Computed values

formula & symmetry & method & calculated band gap [eV] \\
\hline
MgLa2CoCu & P4/mmm & HSE06 & 0.00 \\